We ran HSE06 on r2SCAN geometries on heavily doped SiGe (F-43m) with 3.12% substitution of Ge by V ([V] = 7.3×10²⁰ cm⁻³) (neutral dopants arranged periodically in an ordered alloy, fixed undoped r2SCAN cell, without spin-orbit interaction) (remark: this method missed its lab check) and found that its optical hole mass with EF shifted rigidly in the undoped host bands to give the same hole count is 0.323 mₑ and its unscreened plasma energy Ep for an equal density of holes in the frozen band structure of the undoped crystal is 1.77 eV. We ran LAK on r2SCAN geometries on InAlP₂ (P-4m2) at a substitutional Cd doping level of 1.4×10²¹/cm³ (12.5% of Al positions) (neutral dopants arranged periodically in an ordered alloy, fixed undoped r2SCAN cell, without spin-orbit interaction) (remark: the same calculation in HSE06 missed its lab check) and found that its optical hole mass with EF shifted rigidly in the undoped host bands to give the same hole count is 0.733 mₑ and its unscreened plasma energy Ep for an equal density of holes in the frozen band structure of the undoped crystal is 1.60 eV. We ran DFT-r2SCAN on anatase TiO₂:Sb (I41/amd) with Sb_Ti on 3.12% of Ti sites, 9.1×10²⁰ cm⁻³ (neutral dopants arranged periodically, fixed undoped r2SCAN cell, without spin-orbit interaction) (remark: the same calculation in HSE06 missed its lab check) and found that its rigid-band conductivity effective mass of the pure host at the same free-electron density is 0.878 mₑ and its unscreened plasmon energy of the undoped host at matched electron density in the rigid-band approximation (RBA) is 1.20 eV. We ran TASK on r2SCAN geometries on heavily doped GaP (F-43m) with 1.56% substitution of P by S ([S] = 3.9×10²⁰ cm⁻³) (neutral dopants arranged periodically, fixed undoped r2SCAN cell, without spin-orbit interaction) (remark: the same calculation in HSE06 missed its lab check; the sampled k-points may miss some valleys) and found that its m*_opt (undoped host + jellium, same electron concentration) is 0.359 mₑ and its unscreened plasma energy ħω_p of the undoped host at the same electron density in jellium is 1.22 eV. When heavily doped BP (F-43m) with 1.56% substitution of P by S ([S] = 6.7×10²⁰ cm⁻³) (neutral dopants arranged periodically, fixed undoped r2SCAN cell, without spin-orbit interaction) is calculated with LAK on r2SCAN geometries (remark: the same calculation in HSE06 missed its lab check), the rigid-band conductivity effective mass of the pure host at the same free-electron density is 0.378 mₑ and the unscreened plasmon energy of the undoped host at matched electron density in the rigid-band approximation (RBA) is 1.56 eV. We ran DFT-r2SCAN on SiGe (space group F-43m) doped with Cd to 1.5×10²¹ cm⁻³ (6.25% substitution of Si) (neutral dopants arranged periodically in an ordered alloy, fixed undoped r2SCAN cell, without spin-orbit interaction) (remark: the same calculation in HSE06 missed its lab check) and found that its optical hole mass with EF shifted rigidly in the undoped host bands to give the same hole count is 0.390 mₑ and its unscreened plasma energy Ep for an equal density of holes in the frozen band structure of the undoped crystal is 3.22 eV. When heavily doped AlP (F-43m) with 1.56% substitution of Al by Sn ([Sn] = 3.8×10²⁰ cm⁻³) (neutral dopants arranged periodically, fixed undoped r2SCAN cell, without spin-orbit interaction) is calculated with TASK on r2SCAN geometries (remark: the same calculation in HSE06 missed its lab check), the rigid-band conductivity effective mass of the pure host at the same free-electron density is 0.374 mₑ and the unscreened plasmon energy of the undoped host at matched electron density in the rigid-band approximation (RBA) is 1.18 eV. We ran LAK on r2SCAN+rVV10 geometries on 2H-phase MoTe₂ (P63/mmc) with 1% Sb-for-Te substitution (dopant concentration 2.6×10²⁰ cm⁻³) (bulk layered structure, periodically repeated neutral impurities, r2SCAN+rVV10 lattice of the pure host, spin-orbit coupling not included) (remark: the same calculation in HSE06 missed its lab check) and found that its optical hole mass with EF shifted rigidly in the undoped host bands to give the same hole count is 1.13 mₑ and its unscreened plasma energy Ep for an equal density of holes in the frozen band structure of the undoped crystal is 0.562 eV. When AlAs (F-43m) with Mg on 1.56% of the Al sites (3.4×10²⁰ cm⁻³) (periodic array of neutral dopants, at the undoped r2SCAN lattice, no spin-orbit coupling) is calculated with DFT-r2SCAN (remark: the same calculation in HSE06 missed its lab check), the optical hole mass with EF shifted rigidly in the undoped host bands to give the same hole count is 0.539 mₑ and the unscreened plasma energy Ep for an equal density of holes in the frozen band structure of the undoped crystal is 0.935 eV.